First-principles data

gas-phase dissociation Te(NEtMe)2 → Te(NEtMe) + NEtMe / ωB97M-V//ωB97X-D3(BJ) (remark: not checked against measurements) / bond dissociation energy at 0 K 1.70 eV
Al at the Σ11 (113)[1-10] symmetric tilt grain boundary in fcc Au, one solute atom per 0.71 nm² / DFT-r2SCAN (remark: not checked against measurements; a lower, rearranged form isn't counted) / free-surface segregation energy from a substitutional site in bulk Au (negative if bound) (solute left where the cleavage finds it) 0.54 eV
the aqueous conversion of [TeO2(C2H4NO2)2(OH)]⁻ (distorted octahedral, singlet, ligand bound by 2 amine N and 1 carboxyl O) to [TeO2(C2H4NO2)(C2H5NO2)(OH)2]⁻ (octahedral, singlet, ligand bound by 1 amine N and 1 carboxyl O, protonated at amine N), balanced by liquid water; ligand, in any protonation state: glycinate / ωB97M-V/SMD//B3LYP-D4 with no outer waters (remark: not checked against measurements) / standard Gibbs energy change at 25 °C 7.8 kJ/mol
3-atom Zn cluster on the Rh(111) surface, best structure from the search, no reaction with the substrate / r2SCAN+rVV10 (remark: this method missed its lab check; the slab's magnetism may be an artefact) / binding energy per atom against isolated adatoms (positive if bound) 0.11 eV / energy to detach one atom as an isolated adatom 0.25 eV / energy per atom relative to the bulk metal -0.53 eV / binding energy per atom against free atoms (positive if bound) 2.21 eV
amorphous HfO2 with a surface OH density of 6.7 nm⁻², intact adsorbed SiMe3F, θ = 0.84 nm⁻² / r2SCAN on r2SCAN+rVV10 geometries (remark: one small patch, and a learned potential made the glass) / shift of the vacuum level by the adsorbate (relative to the adsorbate-free surface) -0.45 eV
an O vacancy near the interface of amorphous Al2O3 on ZnO(11-20), 0.6 Å into the ZnO from interface 2, at a site bonded to 1 Al + 3 Zn / DFT-HSE06 (remark: one site in one model; this method missed its lab check) / effective correlation energy U (charge +1) -0.44 eV
Si2N2O (Cmc21), sinoite structure, axes c < b < a, in tension along [010], other stresses relaxed / DFT-r2SCAN / true tensile stress (at 1% tensile strain) 2.32 GPa / true tensile stress (at 2.5% tensile strain) 5.88 GPa / true tensile stress (at 5% tensile strain) 11.9 GPa / true tensile stress (at 7.5% tensile strain) 18.0 GPa / true tensile stress (at 10% tensile strain) 23.9 GPa / true tensile stress (at 12.5% tensile strain) 29.6 GPa
β-gallium oxide, N–Sn defect pair (N_{O}–Sn_{Ga}), charge +1, spin 1/2, on the Ga site with 6 O at a mean 2.00 Å and the O site with 3 Ga at a mean 1.87 Å, about Cs symmetry, nucleus: O with 3 Ga at 1.85 to 1.98 Å, 2.66 Å from the atom with the most spin / DFT-HSE06 / isotropic ¹⁷O hyperfine coupling a -23.3 MHz / axial ¹⁷O hyperfine coupling b (A∥ = a + 2b) -10.5 MHz / quadrupole coupling eQVzz/h of ¹⁷O 5.23 MHz / field-gradient asymmetry η 0.01 / net spin on the atom (in its Voronoi cell) 0.059 electrons / net s spin on the atom (in its PAW sphere) 0.003 electrons
α-quartz silica, Ga–Ge defect pair (Ga_{Si}–Ge_{Si}), charge 0, spin 1/2, about C1 symmetry, nucleus: Ga with 4 O at 1.75 to 2.01 Å, part of the defect, 2.01 Å from the atom with the most spin / DD-PBE0 on HSE06 geometries (remark: HSE06, which gave the structure, may spread the hole too far; the isotropic part lacks core polarization) / isotropic ⁶⁹Ga hyperfine coupling a -34.5 MHz / axial ⁶⁹Ga hyperfine coupling b (A∥ = a + 2b) -1.09 MHz
gaseous HfCl3(hmds), name: (bis(trimethylsilyl)amido)trichlorohafnium / ωB97X-D3(BJ) / zero-point energy 6.393 eV
amorphous Ga-Zn mixed oxide with a molar Ga-to-Zn ratio of 1:5, Zn atom (bonded to 3 O at 1.89 to 1.93 Å), sample 5, generated by quenching, no defect introduced / LAK on r2SCAN geometries (remark: such values missed their lab check; a learned potential made the glass) / quadrupole coupling C_Q of ⁶⁷Zn 52.9 MHz
gaseous TiCl2F2 / ωB97X-D3(BJ) / dipole moment 0.16 D